Si (Fd-3m) doped with 1.85 at.% substitutional N (9.2×10²⁰ cm⁻³), neutral dopants in a periodic supercell, lattice constants fixed at the undoped r2SCAN values, 3m site symmetry / r2SCAN (remark: not checked against measurements; another form is close in energy, and other methods may prefer it) / calculated ΔEg from dopant-induced strain only -0.026 eV